DFT results

r2SCAN+rVV10 predicts that the short-circuited WN/wz-Al0.86B0.14N/WN heterostructure (N-terminated electrodes, all layers (0001)-oriented) (8 cation planes thick, ordered alloy with zigzag chains of the rarer cation, NiAs-type WN strained to fit the film, abrupt single-domain model) (remark: not checked against measurements; the electrode is strained by up to 5.5%; an electrode reconstructed) has an out-of-plane zero-field polarization of the structure in the film's middle (counted from the layered hexagonal structure) of 139.5 μC/cm², an electric displacement field in the film's middle of 140.8 μC/cm² and an out-of-plane strain in the film's middle (relative to the bulk at the same in-plane lattice) of 0.1 %. r2SCAN+rVV10 predicts that a Pca2_1 Hf0.5Zr0.5O2(001) ferroelectric capacitor with Si-terminated CoSi2(001) electrodes under short-circuit boundary conditions (8 cation planes thick, ordered alloy, fluorite-type CoSi2 strained to fit the film, abrupt single-domain model, polarization counted from cubic fluorite, with 1/2 O removed for each outermost cation at its top interface, polarized away from the top interface) (remark: not checked against measurements; the electrode is strained by up to 5.1%) has an out-of-plane zero-field polarization of the structure in the film's middle (counted from cubic fluorite) of 52.8 μC/cm², an electric displacement field in the film's middle of 52.3 μC/cm² and an out-of-plane strain in the film's middle (relative to the bulk at the same in-plane lattice) of 0.0 %. r2SCAN+rVV10 gives a parallel-plate capacitor of wurtzite-type Al0.67Sc0.33N(0001) with both Pt(111) plates grounded (8 cation planes thick, ordered alloy with zigzag chains of the rarer cation, fcc Pt strained to fit the film, abrupt single-domain model, with Sc in place of all the outermost cations at its top interface, polarized away from the top interface) (remark: not checked against measurements) an out-of-plane zero-field polarization of the structure in the film's middle (counted from the layered hexagonal structure) of 104.3 μC/cm², an electric displacement field in the film's middle of 103.8 μC/cm², an out-of-plane strain in the film's middle (relative to the bulk at the same in-plane lattice) of 0.0 % and a mean out-of-plane polar cation-anion offset in the bulk of 0.50 Å. r2SCAN+rVV10 gives a short-circuited metal-ferroelectric-metal capacitor with (001)-oriented Pca21 Hf0.5Zr0.5O2 and RuAl(110) electrodes (8 cation planes thick, ordered alloy, CsCl-type RuAl strained to fit the film, abrupt single-domain model, polarization counted from cubic fluorite, with 1/2 O added for each outermost cation at its top interface, polarized toward the top interface) (remark: not checked against measurements) an out-of-plane zero-field polarization of the structure in the film's middle (counted from cubic fluorite) of 54.8 μC/cm², an electric displacement field in the film's middle of 54.9 μC/cm², an out-of-plane strain in the film's middle (relative to the bulk at the same in-plane lattice) of 0.0 % and a mean out-of-plane polar cation-anion offset in the bulk of 0.29 Å.